* wurtzite aluminum nitride, Ga-on-Al substitution, charge 0, atom: Al with 4 N at 1.88 to 1.90 Å, 3.1 Å from the defect: PBEsol ΔSCF on r2SCAN geometries (remark: such values missed their lab check, which had only other elements) Al 2p binding energy shift with respect to the pristine bulk -0.03 eV
* amorphous ZrO2 on amorphous Al2O3, Al atom (bonded to 5 O at 1.76 to 1.90 Å; 4.4 Å from the defect's centre; 0.3 Å into the amorphous Al2O3 from the interface) at interstitial H (charge +1; 1.6 Å into the amorphous Al2O3 from the interface) in a stack: PBEsol ΔSCF on HSE06 geometries (remark: atoms' shifts narrowly missed their lab check; one small model of the interface; the frozen core made Al's shifts 12% off in test molecules) ΔBE (Al 2p, same atom, with defect minus without) 0.23 eV, contribution of initial-state effects to the aluminum 2p XPS shift compared with the same atom without the defect 0.24 eV, final-state (screening) contribution to the Al 2p binding energy shift relative to the same atom in the defect-free structure -0.01 eV
* HfO₂ (amorphous) contacted on both sides by Ti₃AlC(001), Al atom (bonded to 7 Ti at 2.68 to 2.92 Å and 1 Hf at 2.75 Å; 3.8 Å from the defect's centre; 0.3 Å into the electrode from the electrode's outer plane) at Si on Hf's site (3.2 Å into the amorphous HfO2 from the electrode's outer plane) in a stack: r2SCAN ΔSCF (remark: atoms' shifts narrowly missed their lab check; one small model of the interface; the stack's own moments are left out; the frozen core made Al's shifts 12% off in test molecules) ΔBE (Al 2p, same atom, with defect minus without) -0.13 eV
* monoclinic zirconium oxide [P2₁/c], Al–H complex (Al(Zr)–Hᵢ), charge -2, atom: Al with 5 O at 1.86 to 2.04 Å, part of the defect: PBEsol ΔSCF on r2SCAN geometries (remark: such values missed their lab check, which had only other elements) ΔE_B(Al 2p) relative to Al_Zr (q = -1) -0.47 eV
* amorphous Al2O3 on amorphous InGaZnO4, Al atom (bonded to 4 O at 1.75 to 1.80 Å; 3.2 Å from the defect's centre; 0.4 Å into the amorphous Al2O3 from the interface) at interstitial H (charge +1; 2.2 Å into the amorphous InGaZnO4 from the interface) in a stack: HSE06 ΔSCF (remark: atoms' shifts narrowly missed their lab check; one small model of the interface; includes a wider rearrangement of the stack; the frozen core made Al's shifts 12% off in test molecules) Al 2p binding energy shift relative to the average inside the defect-free amorphous Al₂O₃ 0.37 eV
* all-amorphous Al₂O₃-on-SiO₂ stack, Al atom (bonded to 4 O at 1.72 to 1.88 Å; 3.9 Å from the defect's centre; 4.7 Å into the amorphous Al2O3 from the interface) at interstitial H (charge +1; 5.1 Å into the amorphous Al2O3 from the interface) in a stack: HSE06 ΔSCF (remark: atoms' shifts narrowly missed their lab check; one small model of the interface; includes a wider rearrangement of the stack; the frozen core made Al's shifts 12% off in test molecules) ΔBE (Al 2p, same atom, with defect minus without) 0.33 eV
* alpha-Al2O3 [R-3c], interstitial O next to interstitial O, charge -2, atom: Al with 5 O at 1.79 to 1.88 Å, 1.8 Å from the defect: PBEsol ΔSCF on r2SCAN geometries (remark: such values missed their lab check, which had only other elements) Al 2p binding energy shift with respect to the pristine bulk -0.78 eV
* rhombohedral LaAlO3 [R-3c], Mg on Al's site, charge -1, atom: Al with 6 O at 1.84 to 1.92 Å, 3.8 Å from the defect: r2SCAN ΔSCF (remark: such values missed their lab check, which had only other elements) Al 2p binding energy shift with respect to the pristine bulk -0.26 eV, Al 2p initial-state CLS vs. defect-free bulk -0.25 eV, core-hole screening component of the aluminum 2p XPS chemical shift vs. the defect-free crystal -0.01 eV
* all-amorphous Al₂O₃-on-InGaZn₄O₇ stack, Al atom (bonded to 5 O at 1.83 to 1.94 Å; 3.7 Å from the defect's centre; 3.6 Å into the amorphous Al2O3 from the interface) at an O vacancy with added 2 H (charge +2; 0.1 Å into the amorphous Al2O3 from the interface) in a stack: r2SCAN ΔSCF on HSE06 geometries (remark: atoms' shifts narrowly missed their lab check; one small model of the interface; includes a wider rearrangement of the stack; atoms move off their sites; the frozen core made Al's shifts 12% off in test molecules) ΔBE (Al 2p, same atom, with defect minus without) 1.39 eV
* pseudomorphic In0.5Al0.5As on In0.5Ga0.5As(001), Al atom (bonded to 4 As at 2.48 Å; 0.7 Å into the In0.5Al0.5As from the interface) in a stack: PBEsol ΔSCF on HSE06 geometries (remark: atoms' shifts narrowly missed their lab check; one small model of the interface; the alloy is an ordered stand-in; the frozen core made Al's shifts 12% off in test molecules) ΔBE(Al 2p) vs. the In₀.₅Al₀.₅As interior mean -0.04 eV, initial-state (IS) term of the Al 2p core-level shift (CLS) with the mean line inside the In₀.₅Al₀.₅As set to zero -0.02 eV, final-state contribution to the Al 2p core-level shift relative to the mean line inside the In₀.₅Al₀.₅As -0.02 eV
* fully strained Al₀.₂₅Ga₀.₇₅N on (0001) GaN, Al atom (bonded to 4 N at 1.89 to 1.90 Å; 6.1 Å into the Al0.25Ga0.75N from the interface at the N face (000-1) of GaN) in a stack: PBEsol ΔSCF on HSE06 geometries (remark: atoms' shifts narrowly missed their lab check; one small model of the interface; the alloy is an ordered stand-in; the frozen core made Al's shifts 12% off in test molecules) ΔBE(Al 2p) vs. the Al₀.₂₅Ga₀.₇₅N interior mean -0.01 eV, initial-state (IS) term of the Al 2p core-level shift (CLS) with the mean line inside the Al₀.₂₅Ga₀.₇₅N set to zero -0.01 eV, final-state contribution to the Al 2p core-level shift relative to the mean line inside the Al₀.₂₅Ga₀.₇₅N 0.00 eV
* Al₂O₃/Ga-terminated GaAs(001), Al atom (bonded to 4 O at 1.74 to 1.82 Å; 6.5 Å into the amorphous Al2O3 from the interface) in a stack: PBEsol ΔSCF on HSE06 geometries (remark: atoms' shifts narrowly missed their lab check; one small model of the interface; the frozen core made Al's shifts 12% off in test molecules) Al 2p binding energy shift relative to the average inside the amorphous Al₂O₃ -0.04 eV, initial-state ΔBE(Al 2p) vs. mean line in the a-Al₂O₃ interior -0.10 eV, final-state term of ΔE_B(Al 2p) relative to the mean line inside the a-Al₂O₃ 0.06 eV